HSE06 on r2SCAN geometries gives a Zn atom (bonded to 4 O; 2.39 Å from the defect) at interstitial H (charge -1; as a hydroxyl; nearest metals Zn at 2.2 Å, Zn at 2.4 Å, Zn at 2.4 Å, Zn at 2.4 Å and Zn at 2.8 Å) in amorphous Ga-Zn oxide (Ga:Zn = 1:5) (remark: such values missed their lab check; a learned potential made the glass; it may ionize in a larger cell; metals trap two of the electrons, and in HSE06 such forms are almost never as stable as charge +1; includes a lasting rearrangement of the glass) a ⁶⁷Zn NQCC (C_Q) of -21.6 MHz. HSE06 on r2SCAN geometries gives a Zn atom (neighbours O at 1.94, 1.95 and 2.13 Å; H at 1.64 Å; nearest metal Ga at 2.99 Å; 1.64 Å from the defect) at interstitial H (charge -1; as H on metal; nearest metals Zn at 1.6 Å, Zn at 1.6 Å, Ga at 2.7 Å, Ga at 3.0 Å and Ga at 3.4 Å) in amorphous Ga-Zn mixed oxide with a molar Ga-to-Zn ratio of 1:1 (remark: such values missed their lab check; a learned potential made the glass; usually not the lowest form at this charge; includes a lasting rearrangement of the glass) a ⁶⁷Zn NQCC (C_Q) of 19.1 MHz and an electric-field-gradient (EFG) asymmetry η of 0.71. r2SCAN with semicore states predicts that a Zn atom (bonded to 4 O at 1.90 to 2.03 Å) in amorphous In-Ga-Zn oxide (In:Ga:Zn = 2:1:3) (defect-free, quenched sample 3) (remark: such values missed their lab check; a learned potential made the glass) has a ⁶⁷Zn NQCC (C_Q) of 26.9 MHz. LAK on r2SCAN geometries predicts that a Zn atom (bonded to 4 O; 3.40 Å from the defect) at an O vacancy holding one H (charge -1; as H on metal; the missing O was bonded to 3 In and 1 Zn; nearest metals In at 2.2 Å, In at 2.2 Å, Zn at 2.3 Å, In at 2.3 Å and In at 3.1 Å) in amorphous In-Zn mixed oxide with a molar In-to-Zn ratio of 1:2 (remark: such values missed their lab check; a learned potential made the glass; it may ionize in a larger cell; metals trap two of the electrons, and in HSE06 such forms are almost never as stable as charge +1; the sign means little, as η is near 1) has a ⁶⁷Zn NQCC (C_Q) of -16.4 MHz. HSE06 on r2SCAN geometries predicts that a Zn atom (bonded to 4 O; to 3 O without the defect; 2.41 Å from the defect) at interstitial H (charge -1; as a hydroxyl; nearest metals Zn at 2.4 Å, Zn at 2.4 Å, Zn at 2.7 Å, Zn at 2.8 Å and Zn at 2.9 Å) in amorphous In-Zn mixed oxide with a molar In-to-Zn ratio of 1:3 (remark: such values missed their lab check; a learned potential made the glass; it may ionize in a larger cell; metals trap two of the electrons, and in HSE06 such forms are almost never as stable as charge +1; includes a lasting rearrangement of the glass) has a ⁶⁷Zn NQCC (C_Q) of 28.8 MHz. LAK on r2SCAN geometries gives a Zn atom (neighbours O at 2.00, 2.02 and 2.08 Å; H at 1.67 Å; nearest metal Zn at 2.58 Å; 1.67 Å from the defect) at an O vacancy holding one H (charge -1; as H on metal; the missing O was bonded to 4 Zn; nearest metals Zn at 1.7 Å, Zn at 1.8 Å, Zn at 1.9 Å, Zn at 2.1 Å and Zn at 3.2 Å) in amorphous In-Zn mixed oxide with a molar In-to-Zn ratio of 1:5 (remark: such values missed their lab check; a learned potential made the glass; it may ionize in a larger cell; metals trap two of the electrons, and in HSE06 such forms are almost never as stable as charge +1) a ⁶⁷Zn NQCC (C_Q) of -9.4 MHz and an electric-field-gradient (EFG) asymmetry η of 0.47. HSE06 on r2SCAN geometries predicts that a Zn atom (bonded to 4 O; 3.47 Å from the defect) (the lower in coupling of 2 such) at an O vacancy holding one H (charge -1; as H on metal; the missing O was bonded to 1 Ga and 3 Zn; nearest metals Zn at 1.5 Å, Ga at 1.7 Å, Zn at 2.0 Å, Zn at 2.3 Å and Ga at 3.5 Å) in amorphous phase of In-Ga-Zn-O with 1:3:6 cation stoichiometry (remark: such values missed their lab check; a learned potential made the glass; metals trap two of the electrons, and in HSE06 such forms are almost never as stable as charge +1) has a ⁶⁷Zn NQCC (C_Q) of 16.3 MHz. DFT-r2SCAN gives a Zn atom (bonded to 4 O; 2.84 Å from the defect) at an O vacancy (charge 0; the missing O was bonded to 1 Ga and 3 Zn; nearest metals Zn at 1.4 Å, Ga at 1.7 Å, Zn at 2.5 Å, Zn at 2.7 Å and Zn at 2.8 Å) in amorphous Ga-Zn oxide (Ga:Zn = 1:2) (remark: such values missed their lab check; a learned potential made the glass) a ⁶⁷Zn NQCC (C_Q) of -17.7 MHz and an electric-field-gradient (EFG) asymmetry η of 0.24.